First-principles data

r2SCAN meta-GGA gives the Lu₅SbTe₅ (101) surface (C2/m, no. 12) a surface energy of 0.47 J/m².

r2SCAN meta-GGA predicts that Fe₄IrTa (F4̄3m, no. 216) has an energy of formation of -0.15 eV per atom.

r2SCAN meta-GGA gives La₂NiSi (Amm2, no. 38) a resistivity at 300 K of a square wire 8 nm wide in r2SCAN, with any correction for spin-orbit coupling of 228.9 μΩ cm, a Drude lifetime of the electrons at 300 K in r2SCAN, with any correction for spin-orbit coupling of 4.5 fs, a phonon-limited resistivity at 77 K by Ziman's formula in r2SCAN, with any correction for spin-orbit coupling of 54.46 μΩ cm, a plasma energy in r2SCAN, with any correction for spin-orbit coupling of 2.12 eV, a rise of the phonon-limited resistivity with temperature at 300 K of 0.342 % per K and a ratio of the highest to the lowest resistivity by direction in r2SCAN, with any correction for spin-orbit coupling of 1.49.

r2SCAN+U, with HSE06's ε∞ predicts that Cr₃O₈Rb (C2/m, no. 12) has a highest vibration at Γ, with the longitudinal shift of 1039 cm⁻¹ and a static birefringence of 0.675.

r2SCAN meta-GGA predicts that the (101) surface of WCoB (Pnma) (no spin) has a work function of 4.88 eV.

r2SCAN+rVV10 predicts that ordered Mg₀.₈Hg₀.₂S (R3m, no. 160) has a density of 3.30 g/cm³, an energy above competing phases of 60 meV/atom and a cohesive energy of 3.68 eV/atom.

DFT (PBEsol) predicts that Ga₃Nb₅ (I4/mcm, no. 140) has a net moment of 0.00 μB per atom.

HSE06 hybrid DFT predicts that BeMgP₄Sn₂ (I4̄, no. 82) has a calculated least direct gap of 1.96 eV, a density of 3.69 g/cm³ and an energy above competing phases of 36 meV/atom.

r2SCAN+rVV10 gives the (310) surface of Ta8Ru (I4/mmm) a surface energy of 3.29 J/m².

r2SCAN+U predicts that NiO₁₂P₃Ti₂ (R3̄c, no. 167) has a volume of 12.1 Å³ per atom.

r2SCAN meta-GGA gives the (100) surface of Mn3Al4 (Immm) a surface energy of 1.24 J/m².

HSE06 hybrid DFT gives Cu2CdO4 (I41/a) a calculated band gap of 1.76 eV.